First-principles data

HSE run on Ba6TeSe2S3 (100) surface in C2/m, #12, outermost layer Ba, subsurface BaSeS, from the bulk band edges finished: EA = 1.9 eV
HSE run on α-PbO2-type GeO2 (001) surface, outermost layer O, subsurface Ge, from the bulk band edges finished: EA = 5.0 eV
HSE run on lead tin telluride PbSn3Te4 in Cmmm, #65, (110) face, outermost layer half a plane of PbSn, subsurface 2 Te, from the bulk band edges finished: EA = 3.4 eV
HSE run on TlAlI4 in P21/c, (100) surface, ending in 2 I over Tl, from the bulk band edges finished: EA = 2.6 eV
r²SCAN run on Re3S4Br (011) surface in P2_1/c, #14, outermost layer Br, subsurface S, from the bulk band edges finished: EA = 4.7 eV
r²SCAN run on SrMgSi2P4 (110) surface in I-4, #82, outermost layer P, subsurface MgSi, from the bulk band edges finished: EA = 3.9 eV
r²SCAN run on half-Heusler TiIrSb (111) surface in F-43m, #216, outermost layer Sb, subsurface Ir, from the bulk band edges finished: EA = 3.8 eV
r2SCAN+rVV10 run on C6H6CdN10O2S (010) surface in P-1, #2, outermost layer H, subsurface half a plane of H and O, from the bulk band edges finished: EA = 2.3 eV
r²SCAN run on TiO(SO4) in C2/c, #15, (021) face, outermost layer half a plane of O, subsurface S, 2 O (out of O2S), half a plane of O, O, Ti (out of TiO) and TiO2, from the bulk band edges finished: EA = 6.1 eV
HSE run on CsNbB2O6 (110) surface in Pmn2_1, #31, outermost layer half a plane of O, subsurface B, half a plane of O and O, from the bulk band edges finished: EA = 2.0 eV
HSE run on AgPb4O4Cl (101) surface in P4/n, #85, outermost layer Pb, subsurface OCl and AgPb, from the bulk band edges finished: EA = 3.0 eV
HSE run on tetragonal SiS2 (110) surface, outermost layer S, subsurface Si, from the bulk band edges finished: EA = 3.9 eV